{"compound": "KY3S5", "space_group": "Cmcm", "method": "r2SCAN+rVV10", "formation energy [eV/atom]": -2.27}
{"compound": "BaRh3O6", "space_group": "Cmcm, No. 63", "method": "r²SCAN", "formation energy [eV/atom]": -1.42}
{"compound": "Th3NpO8", "space_group": "I-43m, No. 217", "method": "r²SCAN", "formation energy [eV/atom]": -4.06}
{"compound": "Mg2In12Sn10PTe23", "space_group": "Imm2, No. 44", "method": "r2SCAN+rVV10", "formation energy [eV/atom]": -0.36}
{"compound": "orthorhombic calcium hafnium oxide", "space_group": "Pnma, No. 62", "lab value": "formation enthalpy -433 kcal/mol (298 K)", "method": "r²SCAN", "formation energy [eV/atom]": -3.65}
{"compound": "Ag3VO4", "space_group": "C2/c", "method": "r2SCAN+rVV10", "formation energy [eV/atom]": -1.29}
{"compound": "Mn2FeAu2", "space_group": "I4/mmm, No. 139", "method": "r²SCAN", "formation energy [eV/atom]": -0.08}
{"compound": "MoSeS", "space_group": "Pnnm", "method": "r²SCAN", "formation energy [eV/atom]": -0.86}
{"compound": "CdCN2 (cadmium carbodiimide)", "space_group": "I-42d, No. 122", "method": "r²SCAN", "formation energy [eV/atom]": 0.04}
{"compound": "GaVO4 (gallium orthovanadate)", "space_group": "C2/m, No. 12", "method": "r²SCAN", "formation energy [eV/atom]": -2.28}
{"compound": "PbBe2BPO7", "space_group": "Pc, No. 7", "method": "r²SCAN", "formation energy [eV/atom]": -2.52}
{"compound": "Mg3InTe4", "space_group": "R-3m, No. 166", "method": "r²SCAN", "formation energy [eV/atom]": -0.82}
{"compound": "La11Se8S8", "space_group": "C2, No. 5", "method": "r²SCAN", "formation energy [eV/atom]": -2.40}
{"compound": "Ti12(PO4)N12", "space_group": "I-43m", "method": "r²SCAN", "formation energy [eV/atom]": -1.99}
{"compound": "CaY4W2O12", "space_group": "C2/m", "method": "r²SCAN", "formation energy [eV/atom]": -3.30}
{"compound": "Be4ThN4", "space_group": "Cmmm, No. 65", "method": "r²SCAN", "formation energy [eV/atom]": -1.32}
{"compound": "Er3Zn4Si4", "space_group": "Immm, No. 71", "method": "r²SCAN", "formation energy [eV/atom]": -0.58}
{"compound": "CaYNi4", "space_group": "Immm, No. 71", "method": "r²SCAN", "formation energy [eV/atom]": -0.18}
{"compound": "BaLuHO2", "space_group": "P1, No. 1", "method": "r²SCAN", "formation energy [eV/atom]": -2.68}
{"compound": "RbY2AsS2", "space_group": "P-3m1, No. 164", "method": "r²SCAN", "formation energy [eV/atom]": -2.04}
{"compound": "Ta14W2Bi", "space_group": "I4/mmm, No. 139", "system": "without spin polarization", "method": "r2SCAN+rVV10", "formation energy [eV/atom]": 0.06}
{"compound": "HfSn3S8", "space_group": "P63mc", "method": "HSE06+D3", "formation energy [eV/atom]": -0.78}
{"compound": "HfZr2Ge3Sb2Te", "space_group": "P4/nmm, No. 129", "method": "r2SCAN+rVV10", "formation energy [eV/atom]": -0.71}
{"compound": "TaMnGa6", "space_group": "P4/mmm, No. 123", "method": "r²SCAN", "formation energy [eV/atom]": -0.11}
{"compound": "Mn5Ge3", "space_group": "P63/mcm, No. 193", "method": "r²SCAN", "formation energy [eV/atom]": -0.19}
{"compound": "Cu2ReO5", "space_group": "C2/m, No. 12", "method": "HSE", "formation energy [eV/atom]": -1.08}
{"compound": "Nb4Co4GaGe3", "space_group": "P-43m, No. 215", "method": "r²SCAN", "formation energy [eV/atom]": -0.42}
{"compound": "ilmenite-type ZnGeO3", "space_group": "R-3", "method": "r2SCAN+rVV10", "formation energy [eV/atom]": -1.82}
{"compound": "Ag37Bi2", "space_group": "C2/m, No. 12", "method": "r²SCAN", "formation energy [eV/atom]": 0.03}
{"compound": "Sc2Nb2N5H", "space_group": "C2, No. 5", "method": "r²SCAN", "formation energy [eV/atom]": -1.44}
{"compound": "CsAlSi2As4", "space_group": "P2, No. 3", "method": "r²SCAN", "formation energy [eV/atom]": -0.24}
{"compound": "Y2Bi12PtRuO24", "space_group": "P1, No. 1", "method": "r²SCAN", "formation energy [eV/atom]": -1.47}